crystal  space group  method  result
tetragonal NbTiGe  I4/mmm, #139  r2SCAN  ΔH$_{f}$ -0.57 eV per atom
SrMgAsO4F  C2/c  PBEsol  Voigt–Reuss–Hill shear modulus 35.79 GPa; VRH Young's modulus 94.28 GPa; Poisson's ratio (Voigt–Reuss–Hill average) 0.317; aggregate compressional wave velocity V$_{P}$ 5.556 km/s; aggregate shear-wave velocity V$_{S}$ 2.876 km/s